When AlGaInN₃(010) surface (Cm) (slab thickness = 8.1 Å) is calculated with DFT (PBEsol), the electron affinity χ is 4.33 eV.

When the (11-20) surface of MgGeN2 (P3m1) (9.7 Å film) is calculated with HSE06@PBE, the electron affinity χ is 3.91 eV.

When LuNaO₂(001) surface (I4₁/amd) (slab thickness = 5.0 Å) is calculated with PBE0@PBE, the electron affinity χ is 1.24 eV.

When the (10-10) surface of wurtzite InN (P63mc) (12.3 Å film) is calculated with DFT (PBEsol), the electron affinity χ is 4.97 eV. Experiment gives InN (P63mc) an electron affinity of 5.8 eV (approximate).

When YNaF₄(11-20) surface (R-3m) (slab thickness = 3.8 Å) is calculated with vdW-DF, the electron affinity χ is 1.61 eV.

When the (010) surface of Al6P4SbAs (Cm) (17.9 Å film) is calculated with DFT (PBEsol), the electron affinity χ is 4.57 eV.

When ZnCdSSe(11-20) surface (P3m1) (slab thickness = 6.2 Å) is calculated with PBEsol+D3(BJ), the electron affinity χ is 4.04 eV.

We ran r2SCAN+D4 on a two-dimensional (2D) nanosheet of H₅As₃O₁₀ (P-1) (1 ML) and found that its electron affinity χ is 4.19 eV.

When Be₂CaAs₂(11-20) surface (P-3m1) (slab thickness = 7.7 Å) is calculated with HSE06@PBE, the electron affinity χ is 2.31 eV.

When a two-dimensional (2D) nanosheet of 2H-WTe₂ (P6₃/mmc) (2-layer-thick film) is calculated with r2SCAN+rVV10, the electron affinity χ is 3.71 eV.

When SnGe(001) surface (Pmma) (H-passivated thin film, t = 6.3 Å) is calculated with DFT (PBE), the electron affinity χ is 4.38 eV.

When GaInNAs(11-20) surface (P3m1) (slab thickness = 7.5 Å) is calculated with DFT (PBEsol), the electron affinity χ is 4.53 eV.